formula	symmetry	case	method	remark	electron work function [eV]
HfTaTe4	-	Sc substituting for Hf in a sheet, 25% Sc	DFT (PBE)	-	4.5
Rh$_{2}$Th (10-10) surface	P6$_{3}$/mmc	4.0 Å film	DFT (PBEsol)	-	3.4
marcasite-type RuAs2	Pnnm	(100) surface, 5.4 Å film	DFT (PBE)	-	4.6
L12 FeNi$_{3}$ (111) surface	-	8.2 Å film	vdW-DF-cx	-	4.8
CrB-type SiSr (001) surface	Cmcm	6.1 Å film	r2SCAN+rVV10	-	3.1
BrOTi	Pmmn	nanosheet, 2 layers	PBE+D3(BJ)	-	4.8
AgAs$_{2}$CuMg$_{2}$ (001) surface	P-4m2	19.9 Å film	DFT (PBE)	-	3.5
CN$_{3}$Ti$_{4}$ (110) surface	P4/mmm	10.6 Å film	DFT (r2SCAN)	-	3.0
ZrN	-	(10-10) film, about 8 Å thick, with Mo for the outermost Zr	DFT (PBEsol)	-	3.9
Si$_{2}$Ti	-	thin (001)-oriented layer, about 11 Å thick, with Zr for the outermost Ti	DFT (PBE)	-	3.0
Mg$_{2}$Zn (10-10) surface	P-62m	13.9 Å film	DFT (PBE)	-	3.5
CoNiSi$_{2}$Zr (100) surface	I-4m2	3.7 Å film	DFT (PBEsol)	-	4.4
ordered WGe$_{0.5}$Si$_{1.5}$ (010) surface	Cmmm	7.9 Å film	r2SCAN+SOC	-	4.5
B19 WIr	Pmma	(001) surface, 9.7 Å film	DFT (PBE)	-	5.1
BaIn$_{4}$	-	thin (100)-oriented layer, about 7 Å thick, with Al for the outermost In	r2SCAN+rVV10	-	3.8
Ta2Nb3WC6	C2/m	(100) surface, 9.4 Å film	DFT (PBE)	-	4.2
As$_{3}$BiNi$_{4}$ (100) surface	Imm2	9.2 Å film	DFT (PBEsol)	-	4.7
ordered NiSe$_{0.5}$S$_{0.5}$ (11-20) surface	P-6m2	3.6 Å film	RPBE	-	4.6
Co$_{2}$GeNiSi (11-20) surface	P-6m2	3.8 Å film	vdW-DF	-	4.4
MoSeTe	Pmn2$_{1}$	nanosheet, 2 layers	PBE+D3(BJ)	doubtful	4.3
Nb$_{3}$W (110) surface	Fm-3m	9.2 Å film	PW91	-	4.5
clinocervantite (O$_{2}$Sb)	-	(001) face, 3.9 Å film	DFT (LDA)	-	6.3
AgIn	-	thin (100)-oriented layer, about 12 Å thick ({101} on the underlying tetragonal axes), with Sn for the outermost In	DFT (PBE)	-	4.2
InSbSeTe$_{2}$	R3m	nanosheet, 3 layers	DFT (LDA)	doubtful	4.6